First-principles data

| Crystal | Symmetry | Case | Functional | Lattice constant a [Å] | Lattice constant c [Å] | Mean distance from the doped site to its 6 nearest neighbours [Å] | Change in volume per atom [%] |
|---|---|---|---|---|---|---|---|
| Pt3SrSi2 | P6/mmm | Sb_Si, 5.56% Sb substitution | r2SCAN | 5.798 | 3.711 | 2.722 | 2.719 |